MgAl2O4 spinel (Fd-3m), Be on Al's site, with the pure elements as reservoirs by HSE06 hybrid DFT (remark: a lower state may be missing; not checked against measurements) -> formation energy with Fermi level in mid gap 3.19 eV, most stable charge with Fermi level in mid gap -1 e, formation energy with Fermi level at valence band top (charge +1) 4.37 eV, formation energy with Fermi level at valence band top (charge 0) 5.36 eV, formation energy with Fermi level at valence band top (charge -1) 6.78 eV